Calculated properties

monoclinic Sr2Ni6Sn (C2/m), ε_[100] = -0.5%, uniaxial by MGGAC => theoretical electronic band gap 0.00 eV
tetragonal barium manganese arsenide (I4/mmm) by GGA-PBEsol => net magnetic moment μ 0.00 μ_B/atom
tetragonal ordered In2.5Ga0.5Te4 (I-4) by HSE => electronic density of states near the Fermi level (within about 0.4 eV) 0.253 states/eV per atom
MnFe4Al3 (P4/mmm), +2% uniaxial strain along [001] by r²SCAN (remark: doubtful: it relaxed to a cell whose proportions differ from the given one's by over 8%) => net magnetic moment μ 1.58 μ_B/atom